Simulation summary

Calculations on Ca2 Ir1 La1 O6 (space group R-3, no. 148) with DFT-PBE yield a computed band gap Eg of 0.0 eV.
With DFT-PBEsol, we obtain for ordered ZnS0.2Se0.8 (space group R3m, no. 160) (+0.5% biaxial strain in the (0001) plane) a lattice constant a of 3.962 Å, a c of 48.14 Å, a mass per unit volume of 5.139 g/cc, a mean nearest-neighbour distance of 2.405 Å, a distance from sulfur to the closest atom in its first coordination shell of 2.321 Å and a maximum distance from S to its first-shell neighbors of 2.384 Å.
With DFT-PBE, we obtain for Ge1 Ni1 Pt1 Si1 (space group P2_1/m, no. 11) (-0.75% biaxial strain in the (100) plane) an electronic DOS in a window of about ±0.2 eV centered on the Fermi energy of 0.338 states/eV per atom, a strain-induced change in total energy of 1.005 meV/atom and a ⟨σ∥⟩ (tension positive) of -1.444 GPa.
Calculations on Fe2 Pd1 Pt1 (space group Pmmm, no. 47) with DFT-PBE yield a magnetic moment of 1.6 μ_B/atom.
With PBE+D3(BJ), we obtain for ordered SnS0.6Se1.4 (space group Cm, no. 8) a computed band gap Eg of 0.6 eV.
With SCAN, we obtain for WZrSSe3 (space group P3m1) (remark: doubtful: it includes the strain energy of another functional's geometry) an E_f of -0.9 eV atom⁻¹.
Calculations on LaInSTe (space group R3m) with DFT (LDA) (remark: doubtful: it includes the strain energy of another functional's geometry) yield an E_f of -1.2 eV atom⁻¹.
With revPBE, we obtain for Al2 Ga1 N4 Sc1 (space group Pm, no. 6) (+4.5% biaxial strain in the (010) plane, other dimensions held) an electron effective mass m* of 0.29 m_0.
With HSE06@PBE, we obtain for ordered Al0.75In0.25P (space group Amm2, no. 38) (+2.25% uniaxial strain along [100]) a computed band gap Eg of 2.2 eV.
With EAM (force field), we obtain for Cu3Au-type TiPt3 a bulk modulus of 220 GPa.
Calculations on Cr5Te8 (space group P-3m1) (at 2 GPa) with hybrid DFT (HSE06) yield a computed band gap Eg of 0.0 eV.
With DFT-PBEsol, we obtain for tetragonal CrB (space group I4_1/amd, no. 141) an electronic DOS in a window of about ±0.2 eV centered on the Fermi energy of 0.529 states/eV per atom.
With DFT-PBE, we obtain for a two-dimensional (2D) nanosheet of Mo1 Nb1 S3 Se1 (-0.75% uniaxial strain along a shortest lattice vector) a lattice constant a of 3.288 Å, a cell length b of 5.749 Å, a mean nearest-neighbour distance of 2.450 Å, a thickness between the outermost atoms of 3.275 Å, a distance from niobium to the closest atom in its first coordination shell of 2.456 Å and a maximum distance from Nb to its first-shell neighbors of 2.622 Å.
With DFT-PBE, we obtain for N6 Nb4 V1 Zr1 (space group P3m1, no. 156) an electronic DOS in a window of about ±0.4 eV centered on the Fermi energy of 0.535 states/eV per atom.
With DFT-PBE, we obtain for Bi2 Ga1 In1 O6 (space group P-6m2, no. 187) an atomic volume of 15 Å3/atom.
Calculations on As1 Li1 O6 W1 (space group Imma, no. 74) with DFT (r2SCAN) yield an electron effective mass m* of 1.19 m_0.
Calculations on Ga2Al2PAs3 (space group P-4m2) (+0.5% biaxial strain in the (001) plane) with optB88-vdW yield an electron effective mass m* of 0.10 m_0.
With DFT (r2SCAN), we obtain for C2 Si1 Zr1 (space group P6_3mc, no. 186) (remark: doubtful: it includes the strain energy of another functional's geometry) an E_f of -0.1 eV atom⁻¹.
With DFT-PBE, we obtain for GaAlSe3 (space group C2/m) (remark: doubtful: the gap is so narrow that the bands may be crossed or inverted) a computed Eg^dir of 0.140 eV.
With DFT-PBE, we obtain for Al1 Ga1 O3 (space group R32, no. 155) (-2.4% biaxial strain in the (10-10) plane) an atomic volume of 9 Å3/atom.
Calculations on Hf2 Y1 Zr1 (space group Pmm2, no. 25) with PET-MAD-S 1.6 (machine-learned potential) (remark: without LO-TO splitting) yield an ω_max(Γ) of 181 1/cm.
With PET-OMAD-S (machine-learned potential), we obtain for As1 In4 N2 P1 (space group P-42m, no. 111) an atomic volume of 21 Å3/atom.
Calculations on anatase HfO2 (space group I4_1/amd, no. 141) with PBE0@PBE yield a computed Eg^dir of 7.186 eV. Experimentally, HfO2 (phase not stated) has a smallest direct gap of 5.9 eV.
With GLLB-SC, we obtain for Ag1 Br8 In2 Rb1 (space group P-1, no. 2) (at 2 GPa) a harmonic mean of the directional hole effective masses of 1.911 m_0.